DFT results

| compound | symmetry | system | method | result |
|---|---|---|---|---|
| monoclinic Sn$_2$ZrGeSi$_2$N$_8$ | Pm | - | DFT-PBE | volume 14.1 Å³ per atom |
| diamond cubic Si | Fd$\bar{3}$m | neutral Si vacancy, 54-atom cell | DFT-PBEsol | calculated gap between filled and empty levels 0.000 eV |
| triclinic ZnCdMgO$_3$ | P1 | Cl-on-O substitution (next to 1 Cd and 3 Mg), 1 in 12 | DFT-PBEsol | lattice constant a 3.416 Å; lattice constant b 5.488 Å; lattice constant c 9.145 Å; mean distance from the doped site to its 4 nearest neighbours 2.500 Å; change in volume per atom 5.993 % |
| rock salt SnTe(110) slab | Fm$\bar{3}$m | 11.3 Å film | DFT-r2SCAN | surface energy 0.35 J/m² |